Simulation summary

1. Ba₂HfGeO₆ [P4/mmm]: SevenNet-l3i5 (machine-learned potential) bulk modulus B_0 152 GPa
2. YSc2Pd3 [P4/mmm], -1.6% biaxial strain in the (001) plane: vdW-DF-C09 density of states N(E) averaged over approximately E_F ± 0.2 eV 0.676 states/eV per atom
3. CdHg3STe3 [Amm2], +2% biaxial strain in the (001) plane: optPBE-vdW atomic volume 34.8 Å³/atom
4. Lu₅IrIn₄ [P4/mmm]: r²SCAN density of states N(E) averaged over approximately E_F ± 0.2 eV 0.576 states/eV per atom
5. ordered Mg₀.₅Cd₀.₅Se₀.₅Te₀.₅ [R3m]: GGA-PBEsol formation energy per atom -0.74 eV per atom
6. WCo3 [Pm-3n]: TASK density of states N(E) averaged over approximately E_F ± 0.2 eV 0.666 states/eV per atom, spin polarisation of the electronic states near the Fermi level -90.73 %, largest local magnetic moment (spin contribution) 1.268 μ_B
7. V₂Ru [P3̄m1]: SOGGA11 atomic volume 13.8 Å³/atom
8. CrRhPd6 [P4/mmm]: MACE-MPA-0 (machine-learned potential) polycrystalline shear modulus in the Voigt-Reuss-Hill approximation 65.73 GPa, E_Hill 172.7 GPa, c11 268.6 GPa, c12 70.66 GPa, c13 127.1 GPa, c33 204.6 GPa
9. TaPd₂Al [P6₃/mmc]: MS-B86bl density of states N(E) averaged over approximately E_F ± 0.2 eV 0.600 states/eV per atom
10. Al₃P₂As [C2/m], C2/m ordering: GGA-PBEsol atomic volume 16.7 Å³/atom
11. Pb2Sn2MgTe5 [R3m]: PET-OMat-S (machine-learned potential) polycrystalline shear modulus in the Voigt-Reuss-Hill approximation 18.55 GPa, E_Hill 48.02 GPa, c11 59.42 GPa, c12 23.87 GPa, c13 31.70 GPa, c33 56.39 GPa
12. Co2Pd6Ni [Fmmm], +0.75% biaxial strain in the (001) plane: EAM (force field) strain energy 0.772 meV per atom, mean in-plane stress σ_∥ (positive = tensile) 1.171 GPa
13. Eu₂CN₂Cl₂ [C2/m]: GGA-PBEsol computed band-gap energy 0.57 eV
14. PtRh₄ [I4/m]: r²SCAN formation energy per atom -0.02 eV per atom
15. PbCO₃ [Pmmn]: mTASK (remark: doubtful) directional harmonic mean hole mass ⟨1/m_h*⟩⁻¹ 2.861 m₀
16. Fe5Pt4Ni [Pmmm]: MS1 net magnetization 1.71 μB/atom